Simulation summary

(110)-oriented molybdenum with 7.2 × 10¹⁴ bromine atoms/cm² added to its bare surface, recoil ejection of MoBr2 from the surface, kick along the outward normal to the group MoBr2 as a whole with ligands that it shared with its neighbours, which has 10 Mo-Mo and 4 Br-Mo bonds to the surface and whose Mo lies 2.08 Å below the highest atom, 0.84 nm² cell at 0 K / r²SCAN / mean Mo-Mo anchoring bond length, pre-kick: 2.89 Å / ⟨d(Br-Mo)⟩ to the surface before the kick: 2.71 Å / mean internal Mo-Br bond length of the group before the kick: 2.73 Å / net Bader charge on the group before the kick: -0.75 e / Bader charge on the kicked Mo atom before the kick: 0.24 e / mean Bader charge ⟨q_Mo⟩ of its bonding partners before the recoil: 0.13 e